r2SCAN run on K3SbO3 (P2_13, cubic) finished: absolute value of eQV_zz/h at the oxygen nucleus = 4.70 MHz, highest pure quadrupole resonance frequency of oxygen = 1.40 MHz
r2SCAN run on Ag3Zn2 (C2/m, monoclinic) finished: number of 4d electrons per silver atom in filled states = 9.9, band center ε_4d − EF of occupied Ag states = -5.21 eV, number of 3d electrons per zinc atom in filled states = 10, band center ε_3d − EF of occupied Zn states = -7.77 eV
r2SCAN run on Mo2Ga (I4/mmm, tetragonal) finished: plasma frequency = 5.10 eV, r.m.s. Fermi speed = 4.29 ×10⁵ m/s, product of electrical resistivity ρ and carrier mean free path λ = 9.28 ×10⁻¹⁶ Ω m², minimum unscreened plasma frequency = 4.84 eV, highest plasma frequency ωp in any direction = 5.58 eV, figure of merit ρλ along the optimal transport axis = 8.35 ×10⁻¹⁶ Ω m²
r2SCAN run on FeNi3 (Imm2, orthorhombic) finished: absorptive part of the interband relative permittivity at 0.5 eV = 45, absorptive part of the interband relative permittivity at 0.75 eV = 33, absorptive part of the interband relative permittivity at 1 eV = 31, absorptive part of the interband relative permittivity at 1.25 eV = 29, absorptive part of the interband relative permittivity at 1.5 eV = 32, absorptive part of the interband relative permittivity at 2 eV = 25